Calculated properties

Crystal, Space group, Theory, Remark, Average nearest-neighbor distance around Pb (CN = 4) [Å]
Pb3Sn2Si3, "Amm2, #38", r2SCAN, -, 2.785
PbMn2BaGe, "Cmcm, #63", PBEsol, not the ground state, 2.731